First-principles data

crystal	symmetry	functional	result
YScW2C3	Cm, No. 8	DFT (r2SCAN)	n(Y 4d) per atom summed over filled states 2.1; n(Sc 3d) per atom summed over filled states 1.8; occupied Sc 3d band center relative to the Fermi level -2.59 eV; n(W 5d) per atom summed over filled states 4.7; occupied W 5d band center relative to the Fermi level -3.45 eV; n(C 2p) per atom summed over filled states 3.3
Cu3In	Pmmn, No. 59	DFT (r2SCAN)	n(Cu 3d) per atom summed over filled states 9.8; occupied Cu 3d band center relative to the Fermi level -3.20 eV; n(In 5s) per atom summed over filled states 1.3; occupied In 5s band center relative to the Fermi level -6.36 eV; n(In 5p) per atom summed over filled states 2.8; occupied In 5p band center relative to the Fermi level -3.68 eV
LaRhPtAs2	P4/nmm, No. 129	DFT (r2SCAN)	avg. Bader charge (La) 1.64 e; avg. Bader charge (Rh) -0.43 e; avg. Bader charge (Pt) -0.86 e; avg. Bader charge (As) -0.18 e
Tl2Pb3Br8	C2/m, No. 12	r²SCAN+rVV10	theoretical band gap 3.0 eV